Calculated properties

ωB97M-V//ωB97X-D3(BJ) run on the gas-phase dissociative electron attachment e⁻ + SH(NEtMe) → S(NEtMe) + H⁻ (remark: not checked against measurements) finished: thermochemical threshold at 0 K = 2.15 eV
PBE0-D3(BJ)//ωB97X-D3(BJ) run on e + TiF₂(NH₂) → NH₂ + TiF₂+ + 2e (dissociative ionization, gas phase) (remark: not checked against measurements) finished: thermochemical threshold at 0 K = 11.92 eV